DFT results

With HSE06@PBE, we obtain for an atomically thin sheet of WMoS₂Se₂ in #6 (2-layer slab) (remark: doubtful) an electron affinity of 4.59 eV.
Calculations on an atomically thin sheet of PbSnI₆ in #146 (1 ML) with r²SCAN+rVV10 yield an electron affinity of 5.44 eV.
Measurements on SiC (6H, P63mc) find an electron affinity of 3.7 eV (300 K). With DFT (PBEsol), we obtain for the (100) facet of silicon carbide in #12 (19.9 Å thick) an electron affinity of 3.78 eV.
Experiment gives SnSe2 (P-3m1) an electron affinity of 5.18 eV (n-type). Calculations on an atomically thin sheet of 1T-tin diselenide in #164 (1 ML) with HSE06@PBE yield an electron affinity of 5.03 eV.
Calculations on an atomically thin sheet of Ge₂Sb₂S₅ in #164 (1 ML) with DFT-LDA yield an electron affinity of 5.09 eV.
With PBE0@PBE, we obtain for the (001) surface of cubic Na3SbSe4 in I-43m (18.5 Å film) an electron affinity of 3.95 eV.
Calculations on an atomically thin sheet of Sc₂Sb₆SeSTe₁₀ with DFT (r2SCAN) (remark: doubtful) yield an electron affinity of 4.00 eV.
Calculations on an atomically thin sheet of Sn₂Pt₂Se₃S₅ with DFT (PBEsol) (remark: doubtful) yield an electron affinity of 4.83 eV.